First-principles data

When LiInS₂ [P3m1] is calculated with DFT-PBEsol, the average electron effective mass is 0.18 m_e.

When InGaO₃ [Cm] (+3.6% isotropic strain within the (001) plane) is calculated with DFT-PBEsol, the average electron effective mass is 0.17 m_e.

We ran LAK on BaCaTi₂O₆ [P4/mmm] (in the BaCaHf₂O₆ lattice) (remark: doubtful) and found that its average electron effective mass is 0.75 m_e.

We ran DFT-r2SCAN on ordered Si₀.₇₅Ge₀.₂₅O₂ [Pmmm] and found that its average electron effective mass is 0.45 m_e.

When SrClI [F4̄3m] is calculated with DFT-PBE (remark: doubtful), the average electron effective mass is 0.33 m_e.

We ran revPBE on ScInO₃ [R32] (+2% biaxial strain in (0001), no Poisson relaxation) and found that its average electron effective mass is 0.35 m_e.

We ran DFT-PBEsol on an ultrathin sheet of ordered Hf₀.₅Zr₀.₅Se₂ (uniaxially strained by +3% along a shortest lattice vector) and found that its average electron effective mass is 0.30 m_e.

When In₂ScAlO₆ [I4/m] (at p = 4 GPa) is calculated with DFT-PBE, the average electron effective mass is 0.19 m_e.

We ran DFT-PBE on SnSi₂C₃ [Imm2] and found that its average electron effective mass is 0.28 m_e.

We ran LAK on ZnInGaTe₄ [C2] (+3% biaxial strain in (001), no Poisson relaxation) (remark: doubtful) and found that its average electron effective mass is 0.14 m_e.

When Na₃BN₂ [P2₁/c] (-0.8% isotropic strain within the (100) plane) is calculated with revTPSS, the average electron effective mass is 0.44 m_e.

When SiS2-type BeCl₂ (-2% isotropic strain within the (100) plane) is calculated with DFT (LDA), the average electron effective mass is 0.37 m_e.

When Al₂NP [P6̄m2] is calculated with DFT-PBE, the average electron effective mass is 0.16 m_e.

When GaBP₂ [R3m] (-1.6% isotropic strain within the (0001) plane) is calculated with DFT-PBE (remark: doubtful: the gap is so narrow that the bands may be inverted), the average electron effective mass is 0.32 m_e.

When an ultrathin sheet of CdI₂ is calculated with DFT (LDA), the average electron effective mass is 0.47 m_e.

We ran DFT-PBEsol on PbSc₂ZrO₆ [R32] and found that its average electron effective mass is 0.76 m_e.

We ran DFT-r2SCAN on ordered AlP₀.₇₅As₀.₂₅ [Cm] (remark: doubtful) and found that its average electron effective mass is 0.32 m_e.

When BaTiO₃ [C222₁] (+2.4% isotropic strain within the (001) plane) is calculated with DFT-PBEsol, the average electron effective mass is 0.75 m_e. Experiment gives unstrained BaTiO3 (P4mm) an electron mass of 6.5 m_e.

We ran TPSS on KLaZr₂O₆ [Pmma] and found that its average electron effective mass is 0.70 m_e.

We ran PBE+D3 on Li8PbO6 [R-3] (+2.25% shear strain between [1-100] and [0001]) and found that its average electron effective mass is 0.68 m_e.

When Ruddlesden-Popper Sr₂SnO₄ [I4/mmm] (+2% isotropic strain within the (001) plane) is calculated with GLLB-SC, the average electron effective mass is 0.43 m_e.

We ran SCAN on Sc₂GaAlO₆ [R3] (remark: doubtful) and found that its average electron effective mass is 0.83 m_e.

We ran TPSS on RbOH [Cmcm] (+4.5% shear strain between [010] and [001]) (remark: doubtful: it relaxed to a cell whose proportions differ from the given one's by over 8%) and found that its average electron effective mass is 0.52 m_e.

When Ga₂AlAs₃ [P3m1] (-0.75% isotropic strain within the (0001) plane) is calculated with RPBE+D3(BJ), the average electron effective mass is 0.06 m_e.

We ran DFT-PBEsol on Ca₂SrTi₃O₉ [Amm2] ([100] axis strained uniaxially by -3%) and found that its average electron effective mass is 0.68 m_e.

When GeSi2 [Imma] is calculated with DFT-PBEsol (remark: doubtful), the average electron effective mass is 0.34 m_e.

We ran DFT-PBEsol on ordered Ge₂.₅Si₀.₅N₄ [I4̄] and found that its average electron effective mass is 0.25 m_e.

We ran DFT-r2SCAN on InGaY2N4 [Pm] and found that its average electron effective mass is 0.14 m_e.

We ran DFT-r2SCAN on SnGa4Se7 [Pc] (-1% uniaxial strain along [001]) and found that its average electron effective mass is 0.28 m_e.

We ran DFT-PBEsol on LiBiMoO₆ [Imma] and found that its average electron effective mass is 1.07 m_e.

We ran revPBE+D3(BJ) on Ga2Al3As5 [I-4m2] (+1.6% biaxial strain in the (001) plane, other dimensions held) and found that its average electron effective mass is 0.09 m_e.

When senarmontite (Sb₂O₃) (+0.5% isotropic strain within the (001) plane) is calculated with r2SCAN+D4, the average electron effective mass is 0.57 m_e.